compound & symmetry & method & result \\
\hline
intermetallic Cu$_3$Au$_2$Zn$_4$ & C2/m & DFT-r2SCAN & electron occupation of the 3d subshell per copper atom 9.8; centroid of the occupied Cu 3d PDOS (E$_F$ = 0) -3.11 eV; electron occupation of the 5d subshell per gold atom 9.8; centroid of the occupied Au 5d PDOS (E$_F$ = 0) -5.46 eV; electron occupation of the 3d subshell per zinc atom 10; centroid of the occupied Zn 3d PDOS (E$_F$ = 0) -7.87 eV \\
C$_{19}$H$_{14}$F$_3$OP & P-1 & r2SCAN+rVV10 & average electron effective mass 7.60 m_0 \\
C$_8$H$_6$CuN$_3$ & P2$_1$/c & r2SCAN+rVV10 & calculated E$_g$^dir 1.54 eV \\
La2Ir3AuAs4 & P-4m2 & DFT-r2SCAN & total m$_s$ (with SOC) 0.21 μB per formula unit \\
strontium yttrium niobium oxide (Sr$_2$YNbO$_6$) & Fm-3m & DFT-r2SCAN & mean Bader charge on strontium atoms 1.66 e; mean Bader charge on yttrium atoms 2.20 e; mean Bader charge on niobium atoms 2.89 e; mean Bader charge on oxygen atoms -1.40 e \\
intermetallic Sr$_{11}$Bi$_{10}$ & I4/mmm & r2SCAN+rVV10 & calculated band-gap energy 0.0 eV \\
La4Pt & I4/m & DFT-r2SCAN & absorptive part of the interband relative permittivity at 3 eV 8.2; absorptive part of the interband relative permittivity at 5 eV 6.2 \\
Nb$_2$Rb$_2$P$_2$S$_{11}$ & P2$_1$/m & r2SCAN + SOC & spin-splitting energy ΔE (VB) 0.00 meV; VB spin-splitting coefficient α 0.00 eV Å; conduction-band spin splitting Δ$_c$ 0.00 meV; SOC-induced spin-splitting parameter α (conduction band) 0.00 eV Å \\
lanthanum iridium platinum iodide (La$_4$IrPtI$_2$) & P2/m & r2SCAN+rVV10 & absorption cross section per particle volume (C$_{abs}$/V) for a small sphere immersed in water, 400 to 700 nm 17 μm²/μm³; absorption cross section per particle volume (C$_{abs}$/V) for a small sphere immersed in water, 700 to 1350 nm 8.6 μm²/μm³ \\
vanadium cobalt silicide (VCo$_6$Si) & P4/mmm & DFT-r2SCAN & absorption cross section per particle volume (C$_{abs}$/V) for a small sphere immersed in water, 400 to 700 nm 11 μm²/μm³; absorption cross section per particle volume (C$_{abs}$/V) for a small sphere immersed in water, 700 to 1350 nm 3.0 μm²/μm³ \\
CrVO5 & Pnma & r2SCAN+U & V–O nearest-neighbor distance 1.62 Å; Cr–O nearest-neighbor distance 1.63 Å \\
La$_3$SbAsO & P2$_1$/m & r2SCAN+rVV10 & electron occupation of the 2p subshell per oxygen atom 4.7; centroid of the occupied O 2p PDOS (E$_F$ = 0) -5.05 eV \\
KCuAu2S2 & C2/m & r2SCAN+rVV10 & electron occupation of the 3p subshell per sulfur atom 4.8; mean energy of the filled sulfur 3p states measured from the valence band edge -3.90 eV \\
Tl3PuBr6 & P21/c & r2SCAN+U & heat of formation -1.4 eV/atom \\
praseodymium silicide (Pr$_5$Si$_3$) & I4/mcm & DFT-r2SCAN & atomic volume 27 Å^3/atom \\
Ba$_2$HgB$_2$O$_6$ & C2/m & r2SCAN + SOC & spin-splitting energy ΔE (VB) 0.00 meV; VB spin-splitting coefficient α 0.00 eV Å; conduction-band spin splitting Δ$_c$ 0.00 meV; SOC-induced spin-splitting parameter α (conduction band) 0.00 eV Å \\
intermetallic LaNiRhIn & Pmma & DFT-r2SCAN & plasma frequency ω$_p$ 4.35 eV; root-mean-square Fermi velocity 4.65 ×10⁵ m/s; resistivity–mean free path product (ρλ) 12.8 ×10⁻¹⁶ Ω m²; smallest intraband plasma frequency 4.06 eV; largest intraband plasma frequency 4.52 eV; product of resistivity and electron mean free path along the most favourable axis 12.0 ×10⁻¹⁶ Ω m² \\
FeGa4Al & I4/mcm & DFT-r2SCAN & Fe–Al nearest-neighbor distance 2.40 Å; Fe–Ga nearest-neighbor distance 2.59 Å \\
Rb3LiCu2Cl8 & C2/m & r2SCAN+rVV10 shifted to the HSE06 gap & calculated E$_{onset}$ − E$_g$ 0.02 eV; E$_{onset}$ (direct absorption, α = 10/μm) 2.25 eV; linear absorption coefficient (direct transitions, 589 nm) 0.00 per μm; ideal PCE at 0.5 μm absorber thickness (direct transitions only) 17.6 % \\
Fe$_7$As$_6$O$_{24}$ & P-1 & r2SCAN+U & electron occupation of the 2p subshell per oxygen atom 5.1; mean energy of the filled oxygen 2p states measured from the valence band edge -4.22 eV \\
CuRaTe$_2$O$_7$ & Ama2 & DFT-r2SCAN & m$_e$* along a 1.2 m_0; electron effective mass along c 1.9 m_0 \\
Zr2Zn2C & R-3m & DFT-r2SCAN & absorptive part of the interband relative permittivity at 0.5 eV 30; absorptive part of the interband relative permittivity at 0.75 eV 30; absorptive part of the interband relative permittivity at 1 eV 32; absorptive part of the interband relative permittivity at 1.25 eV 35; absorptive part of the interband relative permittivity at 1.5 eV 43; absorptive part of the interband relative permittivity at 2 eV 29 \\
C$_{12}$H$_{24}$Br$_8$Fe$_3$N$_{24}$ & P-3 & r2SCAN+rVV10 & C–H nearest-neighbor distance 1.08 Å; d$_{NN}$(N–N) 1.29 Å; C–N nearest-neighbor distance 1.33 Å; Fe–N nearest-neighbor distance 1.96 Å; Fe–Br nearest-neighbor distance 2.33 Å \\
vanadium cobalt silicide (V$_{12}$CoSi$_3$) & Pmmm & DFT-r2SCAN & ρλ figure of merit along the worst transport axis 20.7 ×10⁻¹⁶ Ω m² \\